WFe2Pt (space group I-4m2, no. 119) by DFT (LDA) => lowest zone-center optical phonon frequency (negative if imaginary) 151.9 cm-1
NbNi2Al (space group P4/mmm, no. 123) by DFT (PBEsol) => lowest zone-center optical phonon frequency (negative if imaginary) 165.5 cm-1